Computed values

Crystal & Space group & Functional & Result \\
\hline
monoclinic InCuCa$_{4}$ & #15 & r²SCAN & interband ε2 (0.5 eV) 66; interband ε2 (0.75 eV) 58; interband ε2 (1 eV) 35; interband ε2 (1.25 eV) 23; interband ε2 (1.5 eV) 20; interband ε2 (2 eV) 10 \\
orthorhombic Al$_{4}$RuBa & #51 & r²SCAN & interband ε2 (3 eV) 14; interband ε2 (5 eV) 8.1 \\
trigonal Sn$_{6}$InBa$_{2}$ & #164 & r²SCAN & interband ε2 (3 eV) 17; interband ε2 (5 eV) 4.2 \\
orthorhombic Mg$_{2}$Y & #62 & r²SCAN & interband ε2 (3 eV) 9.3; interband ε2 (5 eV) 5.2 \\
Ca2AuSi & P21/m & r²SCAN & interband ε2 (0.5 eV) 9.8; interband ε2 (0.75 eV) 12; interband ε2 (1 eV) 19; interband ε2 (1.25 eV) 22; interband ε2 (1.5 eV) 25; interband ε2 (2 eV) 14 \\
monoclinic Pd$_{8}$Ge$_{2}$Se & #12 & r²SCAN & interband ε2 (3 eV) 12; interband ε2 (5 eV) 6.2 \\
monoclinic SnGa$_{3}$Ag & #11 & r²SCAN & interband ε2 (0.5 eV) 113; interband ε2 (0.75 eV) 97; interband ε2 (1 eV) 57; interband ε2 (1.25 eV) 52; interband ε2 (1.5 eV) 43; interband ε2 (2 eV) 23 \\
CrMnCo2 & P4/mmm & r²SCAN & interband ε2 (3 eV) 27; interband ε2 (5 eV) 5.6 \\